Calculated properties

Formula, Case, Method, Remark, "ΔG_ads (harmonic approximation, 200 °C, 10 Pa) [eV]", "ΔG_ads (harmonic approximation, 300 °C, 10 Pa) [eV]", "ΔG_ads (harmonic approximation, 400 °C, 10 Pa) [eV]"
CH3CCC(CH3)O adsorbed on Mo(110), -, RPBE//rev-vdW-DF2, the same calculation in rev-vdW-DF2 missed its lab check on binding energies, -1.76, -1.44, -1.11
atomic Br adsorbed on Si-terminated C54-TiSi2(111), -, r2SCAN+rVV10//rev-vdW-DF2, the same calculation in rev-vdW-DF2 missed its lab check on binding energies, -1.93, -1.73, -1.53
Rh(111) surface with adsorbed Rh(acac)3, acac: acetylacetonate, rev-vdW-DF2, this method missed its lab check on binding energies, -0.72, -0.33, 0.05
Ru(dmbd)(CO)3 adsorbed on Ru(10-11), "dmbd: 2,3-dimethylbutadiene", RPBE//rev-vdW-DF2, "the same calculation in rev-vdW-DF2 missed its lab check on binding energies; some starts fell apart, so it may be short-lived", 0.03, 0.37, 0.70
SiCl₃F surface species on tetragonal MoSi₂(110) with Mo and Si in the outermost layer, -, optB88-vdW//rev-vdW-DF2, the same calculation in rev-vdW-DF2 missed its lab check on binding energies, -0.56, -0.31, -0.07
adsorbed CH₃NCH₂ on the silicon-terminated (210) surface of HfSi (indexed with b < c < a), -, RPBE//rev-vdW-DF2, the same calculation in rev-vdW-DF2 missed its lab check on binding energies, 0.72, 1.00, 1.27